Within DFT (r2SCAN), ordered Na<sub>0.5</sub>Li<sub>0.5</sub>TaO<sub>3</sub> (R32) is found to have a direction-averaged hole mass m<sub>h</sub> (harmonic mean) of 2.415 m_e.
Within SCAN, HfCoCuAl (Pmm2) (remark: doubtful: it includes the strain energy of another functional's geometry) is found to have a ΔH<sub>f</sub> of -0.16 eV/atom.
Within hybrid DFT (HSE06), ordered Hf<sub>0.5</sub>Zr<sub>0.25</sub>Ti<sub>0.25</sub>O<sub>2</sub> (R3m) is found to have a computed E<sub>g</sub>^dir of 3.655 eV.
Within HSE03, ScBiO<sub>3</sub> (Cc) (-3.6% biaxial strain parallel to (100)) is found to have a computed band-gap energy of 3.29 eV.
Within DFT-PBEsol, face-centered cubic Cu (uniaxially strained by +1.6% along [111]) is found to have a density of electronic states g(E) within roughly 0.2 eV on either side of the Fermi level of 0.299 states/eV per atom, a ⟨v<sub>F</sub>⟩ of 10.85 10⁵ m/s and a strain energy per atom of 1.160 meV per atom.
Within DFT-PBEsol, AgCuAl (P3m1) (+2.25% shear strain between [1-100] and [11-20]) (remark: doubtful: the k-mesh, or the interpolation on it, may be too coarse) is found to have a density of electronic states g(E) within roughly 0.2 eV on either side of the Fermi level of 0.294 states/eV per atom.
B27-TiB (+3% biaxial (100) strain at constant perpendicular cell length) was studied in CHGNet 0.3.0 (machine-learned potential), where its strain energy per atom equals 23.44 meV per atom and its average in-plane stress (tensile positive) equals 11.00 GPa.
Mg<sub>2</sub>BePAs (P3m1) was studied in PBEsol+D3 (remark: doubtful: it includes the strain energy of another functional's geometry), where its ΔH<sub>f</sub> equals -0.46 eV/atom.